reaction HCOOH* → HCO* + OH* on Ru(0001) precovered with 1.3 chd per nm², 1.59 nm² cell, chd: 1,3-cyclohexadiene; harmonic transition-state theory on rev-vdW-DF2 (remark: this method missed its lab check on clean surfaces' barriers; the search may have missed a lower arrangement of the layer); log₁₀ of the forward rate constant k_f (s⁻¹) at 200 °C: 10.7; log₁₀ of the forward rate constant k_f (s⁻¹) at 300 °C: 11.0; log₁₀ of the forward rate constant k_f (s⁻¹) at 400 °C: 11.2
the reaction cyclo[C(O)CCHCHCHCCHCH]* → CHCHCCHCHCHCCO* on Rh(100); harmonic transition-state theory on RPBE//rev-vdW-DF2; log₁₀ of the forward rate constant k_f (s⁻¹) at 200 °C: 6.6; log₁₀ of the forward rate constant k_f (s⁻¹) at 300 °C: 7.8; log₁₀ of the forward rate constant k_f (s⁻¹) at 400 °C: 8.7; 300 °C reverse rate constant, log10(k/s⁻¹): -4.3
elementary step CCCHCHCC* + * → CCHCHCC* + C* on Ir(100); harmonic transition-state theory on RPBE//rev-vdW-DF2; log₁₀ of the forward rate constant k_f (s⁻¹) at 200 °C: -1.4; log₁₀ of the forward rate constant k_f (s⁻¹) at 300 °C: 1.1; log₁₀ of the forward rate constant k_f (s⁻¹) at 400 °C: 2.9; log10 k_b (s⁻¹ per site, unit coverages) at 300 °C: 0.5
reaction MoCp2Cl2* + Al* → MoCp2Cl* + AlCl* on Mo(110) precovered with 14.3 Al per nm², in-plane cell area 1.75 nm²; harmonic transition-state theory on RPBE//rev-vdW-DF2 (remark: the barrier may be too high, as the path starts above the reactants' lowest state; a lower path, on which other bonds change too, may exist; may be too fast, as any rise to the separated fragments isn't counted); log10 of the forward rate constant in s⁻¹ at 200 °C, per site at unit coverages: -0.2; log10 of the forward rate constant in s⁻¹ at 300 °C, per site at unit coverages: 1.7; log10 of the forward rate constant in s⁻¹ at 400 °C, per site at unit coverages: 3.0
the reaction Al(Me-amd)(C2H5)* → Al(C2H5)* + Me-amd* on Al-terminated NiAl(100), Me-amd: N,N'-dimethylacetamidinate; harmonic transition-state theory on optB88-vdW//rev-vdW-DF2 (remark: the same calculation in rev-vdW-DF2 missed its lab check on barriers); log₁₀ of the forward rate constant k_f (s⁻¹) at 200 °C: 4.8; log₁₀ of the forward rate constant k_f (s⁻¹) at 300 °C: 6.4; log₁₀ of the forward rate constant k_f (s⁻¹) at 400 °C: 7.6; log10 k_b (s⁻¹ per site, unit coverages) at 300 °C: 4.4
reaction Cu(P(CH3)3)(Cp)* + H* → Cu(P(CH3)3)* + CpH* on Cu(111); harmonic transition-state theory on rev-vdW-DF2 (remark: this method missed its lab check on barriers; only an estimate, as no saddle converged); log10 of the forward rate constant in s⁻¹ at 200 °C, per site at unit coverages: 6.2; log10 of the forward rate constant in s⁻¹ at 300 °C, per site at unit coverages: 7.5; log10 of the forward rate constant in s⁻¹ at 400 °C, per site at unit coverages: 8.4; log10 k_b (s⁻¹ per site, unit coverages) at 300 °C: 9.9
breakdown of SiH3SiHSiH2 already adsorbed on Co/Si-terminated CoSi2(110) into SiH3SiH* and SiH2*; harmonic transition-state theory on r²SCAN+rVV10//rev-vdW-DF2 (remark: the same calculation in rev-vdW-DF2 missed its lab check on barriers; the saddle has no imaginary mode on a rigid slab; the barrier may be too low, as DFT didn't follow the whole path); log₁₀ of the forward rate constant k_f (s⁻¹) at 200 °C: 10.3; log₁₀ of the forward rate constant k_f (s⁻¹) at 300 °C: 10.8; log₁₀ of the forward rate constant k_f (s⁻¹) at 400 °C: 11.2; log10 k_b (s⁻¹ per site, unit coverages) at 300 °C: 3.4
reaction HfCpCl3* → Hf(cyclo[CCHCHCHCH])Cl3* + H* on Si-terminated HfSi(210) (axes b < c < a); harmonic transition-state theory on RPBE//rev-vdW-DF2 (remark: the barrier may be too low, as DFT didn't follow the whole path); log₁₀ of the forward rate constant k_f (s⁻¹) at 200 °C: 5.5; log₁₀ of the forward rate constant k_f (s⁻¹) at 300 °C: 6.8; log₁₀ of the forward rate constant k_f (s⁻¹) at 400 °C: 7.8; base-10 logarithm of the reactive sticking coefficient at 300 °C: -8.7
reaction Cu(dmap)2* → Cu(dmap)* + dmap* on Al/Cu-terminated θ-CuAl2(101), dmap: 1-dimethylamino-2-propoxide; harmonic transition-state theory on RPBE//rev-vdW-DF2 (remark: a bond is so stretched that an adsorbate may be little more than its pieces; it probably has a faster way to split); log₁₀ of the forward rate constant k_f (s⁻¹) at 200 °C: 8.9; log₁₀ of the forward rate constant k_f (s⁻¹) at 300 °C: 9.5; log₁₀ of the forward rate constant k_f (s⁻¹) at 400 °C: 9.9
surface reaction Ni(CH2CHCH2)2(a) → Ni(CH2CHCH2)(CH2CCH2)(a) + H(a) on the Si termination of NiSi2(111) in the presence of 15.6 preadsorbed Si atoms per nm², in-plane cell area 1.15 nm²; harmonic transition-state theory on r²SCAN+rVV10//rev-vdW-DF2 (remark: the same calculation in rev-vdW-DF2 missed its lab check on clean surfaces' barriers; the barrier may be too low, as DFT didn't follow the whole path; may be too fast, as any rise to the separated fragments isn't counted); log₁₀ of the forward rate constant k_f (s⁻¹) at 200 °C: -5.3; log₁₀ of the forward rate constant k_f (s⁻¹) at 300 °C: -1.8; log₁₀ of the forward rate constant k_f (s⁻¹) at 400 °C: 0.6; base-10 logarithm of the reactive sticking coefficient at 300 °C: -2.6
the reaction AlH3I* + ZrI3* → ZrHI3* + AlH2I* on Al-terminated D023-ZrAl3(110); harmonic transition-state theory on RPBE//rev-vdW-DF2; log10 of the forward rate constant in s⁻¹ at 200 °C, per site at unit coverages: 9.3; log10 of the forward rate constant in s⁻¹ at 300 °C, per site at unit coverages: 10.0; log10 of the forward rate constant in s⁻¹ at 400 °C, per site at unit coverages: 10.5; log10 k_b (s⁻¹ per site, unit coverages) at 300 °C: 5.0
surface reaction SiH2Cl2(a) → SiHCl2(a) + H(a) on the Si termination of TaSi2(10-12) in the presence of 11.8 preadsorbed Si atoms per nm², in-plane cell area 1.53 nm²; harmonic transition-state theory on RPBE//rev-vdW-DF2 (remark: the reactant is unbound in this method, so this means little); log₁₀ of the forward rate constant k_f (s⁻¹) at 200 °C: 4.0; log₁₀ of the forward rate constant k_f (s⁻¹) at 300 °C: 5.4; log₁₀ of the forward rate constant k_f (s⁻¹) at 400 °C: 6.5
dissociation of adsorbed H2 into 2 adsorbed H on Al/Sc-terminated Al3Sc(111) precovered with CH3 at 8.6 per nm², in-plane cell area 1.16 nm²; harmonic transition-state theory on RPBE//rev-vdW-DF2; log₁₀ of the forward rate constant k_f (s⁻¹) at 200 °C: 2.2; log₁₀ of the forward rate constant k_f (s⁻¹) at 300 °C: 3.5; log₁₀ of the forward rate constant k_f (s⁻¹) at 400 °C: 4.4; log10 k_b (s⁻¹ per site, unit coverages) at 300 °C: 1.8; log₁₀ of the reaction probability per gas-surface collision at 300 °C, without blocking by the layer: -8.7
reaction Si3H8* → SiH3SiH2* + SiH3* on Ni-terminated δ-Ni2Si(100) (axes b < a < c) precovered with 13.4 Si per nm², in-plane cell area 1.05 nm²; harmonic transition-state theory on RPBE//rev-vdW-DF2 (remark: the surface itself rearranges; the reactant is unbound in this method, so this means little); log₁₀ of the forward rate constant k_f (s⁻¹) at 200 °C: 3.4; log₁₀ of the forward rate constant k_f (s⁻¹) at 300 °C: 4.9; log₁₀ of the forward rate constant k_f (s⁻¹) at 400 °C: 5.9
elementary step AlHI* → AlI* + H* on the Al/Cu-terminated η2-CuAl(001) surface, with cell axes ordered b < c < a; harmonic transition-state theory on rev-vdW-DF2 (remark: this method missed its lab check on barriers); log₁₀ of the forward rate constant k_f (s⁻¹) at 200 °C: 6.7; log₁₀ of the forward rate constant k_f (s⁻¹) at 300 °C: 7.9; log₁₀ of the forward rate constant k_f (s⁻¹) at 400 °C: 8.8; log10 k_b (s⁻¹ per site, unit coverages) at 300 °C: 8.7
dissociation of adsorbed CH3CH(CH3)NC(CH2)NCH(CH2)CH2 into adsorbed CH3C(CH3)NC(CH2)NCH(CH2)CH2 and H on Ni/Si-terminated NiSi(010) (b < a < c setting); harmonic transition-state theory on RPBE//rev-vdW-DF2 (remark: may include a sideways shift of the top layer, which this method favours); log₁₀ of the forward rate constant k_f (s⁻¹) at 200 °C: 4.6; log₁₀ of the forward rate constant k_f (s⁻¹) at 300 °C: 6.2; log₁₀ of the forward rate constant k_f (s⁻¹) at 400 °C: 7.4